RbK3SeTe (R3m, No. 160) by WC (remark: doubtful: it includes the strain energy of another functional's geometry) -> formation energy referenced to the R-3m phases of Rb4SeTe and K4SeTe 0.207 meV/atom